DFT results

1. baddeleyite-type HfO2, Co-on-Hf substitution, charge 0, spin 5/2, about C1 symmetry, nucleus: O with 1 Co at 2.13 Å and 2 Hf at 2.22 to 2.25 Å, 2.13 Å from the atom with the most spin: PBEsol on HSE06 geometries (remark: a lower, rearranged state exists) Fermi contact hyperfine coupling a_iso of ¹⁷O -13.6 MHz, oxygen-17 anisotropic hyperfine constant b, defined by A∥ = a + 2b -10.7 MHz, CQ(¹⁷O) -4.93 MHz, spin density integrated over the atom's Voronoi cell 0.590 electrons
2. α-quartz SiO2 (P3221), Ge–O defect pair (Ge_Si–O_i), charge +1, spin 1/2, about C1 symmetry, nucleus: O with 2 Si at 1.59 to 1.63 Å, 3.17 Å from the atom with the most spin: HSE06 Fermi contact hyperfine coupling a_iso of ¹⁷O -6.83 MHz, oxygen-17 anisotropic hyperfine constant b, defined by A∥ = a + 2b -4.18 MHz, CQ(¹⁷O) -4.94 MHz, ηQ 0.25, spin density integrated over the atom's Voronoi cell 0.021 electrons, s-projected spin magnetization within the atom's PAW sphere 0.001 electrons